According to PBE, monoclinic Pt2Zr2SiGe3 [Pm] has a mean distance from Si to its 10 nearest neighbours of 2.854 Å and a mean distance from Ge to its 10 nearest neighbours of 2.885 Å.

According to HSE06@PBE, an atomically thin sheet of rhombohedral BiSbSeTe2 [R3m] (1L nanosheet) (remark: doubtful) has an electron affinity of 4.11 eV.

According to r2SCAN, orthorhombic NiPdGeSi [Pmc21] has a volume of 14.0 Å³/atom.

At the PBE level, S replacing N (S_N) (site 1 of 4) in α-Si3N4 (1 in every 16 substituted) shows a net spin moment of the cell of 0.999 μB and a largest spin moment on one atom of 0.121 μB.

At the rev-vdW-DF2 level, the (100) surface of TiNbP2 [Imm2] (9.9 Å film) shows a work function of 4.75 eV.

At the PBEsol level, tetragonal SnCoCe [P4/nmm] shows a lattice constant a of 4.413 Å and a lattice constant c of 6.643 Å.

According to vdW-DF2, thortveitite-type In2Si2O7 has an energy of formation of -2.28 eV/atom.

At the PBE level, Al replacing Pt (Al_Pt) in trigonal NiPtCo [P3m1] (1 in every 9 substituted) shows a lattice constant a of 2.645 Å, a lattice constant c of 6.308 Å, a mean distance from the doped site to its 12 nearest neighbours of 2.640 Å and a change in volume per atom of -0.887 %.

According to LDA, orthorhombic AlMgB4 [Immm] (remark: doubtful: it includes the strain energy of another functional's geometry) has an energy of formation of -0.14 eV/atom.

At the MACE-MPA-0 (machine-learned potential) level, rhombohedral ScGaO3 [R32] shows an energy of formation of -2.79 eV/atom.

According to PBE, tetragonal NbO2 [I41/a] has a lattice constant a of 9.714 Å and a lattice constant c of 6.045 Å.

According to rev-vdW-DF2, rhombohedral GeBi2Te4 [R3m] (remark: doubtful: the gap is so narrow that the bands may be inverted) has a mean electron mass of 0.12 m_e.

According to PBE, cubic B4P3N [P-43m] has an energy of formation of -0.28 eV/atom.

At the LDA level, a sheet of beta-MgCl2 [P-3m1] (2 layers) shows an ionization energy of 8.36 eV.

At the PBEsol level, triclinic B3C6PN2 [P1] shows a bulk modulus of 335 GPa.

At the PBEsol level, Sn replacing Al (Sn_Al) in rhombohedral AlScO3 [R3c] (1 in every 8 substituted) shows a theoretical widest gap near the Fermi level of 3.341 eV and a theoretical gap between filled and empty levels of 0.159 eV.